Computed values

Compound & Space group & System & Functional & Remark & Result & experiment \\
\hline
MoNbN$_2$ & P-6m2, hexagonal & - & DFT-PBEsol & - & electronic density of states near the Fermi level (within about 0.2 eV) 0.438 states/eV per atom; mean Fermi speed 4.055 10⁵ m/s & - \\
SnZrTe$_4$ & P-4m2, tetragonal & - & DFT-PBE & - & electronic density of states near the Fermi level (within about 0.2 eV) 0.540 states/eV per atom & - \\
ReSn2S3Se3 & P3m1, No. 156 & - & rev-vdW-DF2 & - & electronic density of states near the Fermi level (within about 0.2 eV) 0.415 states/eV per atom & - \\
SnNiCuPd & F-43m, cubic & at 7.5 GPa & SCAN & - & electronic density of states near the Fermi level (within about 0.2 eV) 0.456 states/eV per atom; mean Fermi speed 7.655 10⁵ m/s & - \\
Ir$_2$CoRh & C2/m, monoclinic & - & DFT-PBE & not the ground state & electronic density of states near the Fermi level (within about 0.2 eV) 1.132 states/eV per atom; mean Fermi speed 3.982 10⁵ m/s; spin polarisation in the vicinity of the Fermi level -9.46 %; maximum local spin moment 1.522 μ_B & - \\
CoPt2Ni & Pmmm & - & DFT-PBEsol & - & electronic density of states near the Fermi level (within about 0.2 eV) 1.179 states/eV per atom; mean Fermi speed 3.058 10⁵ m/s; spin polarisation in the vicinity of the Fermi level -58.11 %; maximum local spin moment 1.960 μ_B & - \\
Zn$_5$V$_4$ & I4/mmm, tetragonal & - & WC & - & electronic density of states near the Fermi level (within about 0.2 eV) 0.693 states/eV per atom & - \\
CrTiC$_2$ & R-3m, rhombohedral & +1.6% (0001) biaxial strain, out-of-plane dimension fixed & DFT-PBE & - & electronic density of states near the Fermi level (within about 0.2 eV) 0.561 states/eV per atom; mean Fermi speed 2.593 10⁵ m/s & - \\
NbTaS$_4$ & P-6m2, hexagonal & +2.4% biaxial strain parallel to (0001) & rVV10 & - & electronic density of states near the Fermi level (within about 0.2 eV) 0.943 states/eV per atom; strain energy per atom 16.12 meV/atom; mean in-plane normal stress in the tension-positive convention 5.128 GPa & - \\
PdCo$_3$GeSi$_3$ & R3, rhombohedral & -3.6% uniaxial strain parallel to [0001] & DFT-r2SCAN & - & electronic density of states near the Fermi level (within about 0.2 eV) 0.411 states/eV per atom & - \\
NiRhRuCu & F-43m, cubic & constrained to the CuRuCoNi lattice & DFT-PBE & - & electronic density of states near the Fermi level (within about 0.2 eV) 0.957 states/eV per atom; mean Fermi speed 1.982 10⁵ m/s; maximum local spin moment 0.000 μ_B & - \\
Li6CoAs2 & P-62m & - & DFT (LDA) & doubtful & electronic density of states near the Fermi level (within about 0.2 eV) 0.516 states/eV per atom & - \\
Mo$_2$NbTi & Fm-3m, cubic & - & DFT-PBEsol & - & electronic density of states near the Fermi level (within about 0.2 eV) 1.082 states/eV per atom; mean Fermi speed 5.125 10⁵ m/s; polarization-averaged intraband plasma energy 7.807 eV; (ρλ)_avg over directions 5.173 10⁻¹⁶ Ω m² & - \\
BiMgLi & P4/nmm, tetragonal & - & DFT-r2SCAN & - & electronic density of states near the Fermi level (within about 0.2 eV) 0.164 states/eV per atom; polycrystalline shear modulus in the Voigt-Reuss-Hill approximation 23.59 GPa; aggregate Young's modulus Y (VRH) 58.48 GPa; C$_{11}$ 71.68 GPa; C$_{12}$ 26.35 GPa; C$_{13}$ 19.30 GPa & - \\
PbGe & P6$_3$mc, hexagonal & - & LAK & - & electronic density of states near the Fermi level (within about 0.2 eV) 0.120 states/eV per atom & - \\
MnPt & Pm-3m & - & DFT-r2SCAN & not the ground state & electronic density of states near the Fermi level (within about 0.2 eV) 0.444 states/eV per atom; mean Fermi speed 7.440 10⁵ m/s; spin polarisation in the vicinity of the Fermi level -31.76 %; maximum local spin moment 4.101 μ_B & MnPt (P4/mmm): ordered moment 4.3 μB (for Mn, atomically ordered) \\
NiMo$_3$ & Pm-3m, cubic & - & DFT-PBEsol & - & electronic density of states near the Fermi level (within about 0.2 eV) 0.812 states/eV per atom; mean Fermi speed 5.217 10⁵ m/s; polarization-averaged intraband plasma energy 7.654 eV; (ρλ)_avg over directions 5.886 10⁻¹⁶ Ω m²; polycrystalline shear modulus in the Voigt-Reuss-Hill approximation 89.15 GPa; aggregate Young's modulus Y (VRH) 240.3 GPa & - \\
ReWS2Se2 & P3m1 & - & PBE+D3(BJ) & - & electronic density of states near the Fermi level (within about 0.2 eV) 0.500 states/eV per atom & - \\
AlGa$_2$InSe$_6$ & R3, rhombohedral & [0001] axis strained by -3%, remaining dimensions unchanged & DFT (LDA) & doubtful: the k-mesh, or the interpolation on it, may be too coarse & electronic density of states near the Fermi level (within about 0.2 eV) 0.009 states/eV per atom & - \\
SnSi$_3$C$_2$Ge$_2$ & Pm, monoclinic & - & vdW-DF-cx & - & electronic density of states near the Fermi level (within about 0.2 eV) 0.258 states/eV per atom & - \\
Ta$_6$GeSi & Pm-3, cubic & +2% (001) biaxial strain, out-of-plane dimension fixed & DFT-r2SCAN & - & electronic density of states near the Fermi level (within about 0.2 eV) 0.979 states/eV per atom; strain energy per atom 18.37 meV/atom; mean in-plane normal stress in the tension-positive convention 8.577 GPa & - \\
Ni$_3$PdGe$_2$Si$_2$ & Pm, monoclinic & -2% uniaxial strain parallel to [100] & DFT-PBE & - & electronic density of states near the Fermi level (within about 0.2 eV) 0.309 states/eV per atom; strain energy per atom 3.071 meV/atom; applied uniaxial stress (σ > 0 for tension) -3.356 GPa & - \\
NbWCN & I-4m2, tetragonal & constrained to the WCrCN lattice & AM05 & - & electronic density of states near the Fermi level (within about 0.2 eV) 0.430 states/eV per atom & - \\
Re$_2$S$_3$Se & - & 2D sheet & DFT-r2SCAN & doubtful: the cells may differ in a second way, such as a distortion that only some of them made, so their differences needn't come from the stated change & electronic density of states near the Fermi level (within about 0.2 eV) 0.261 states/eV per atom & - \\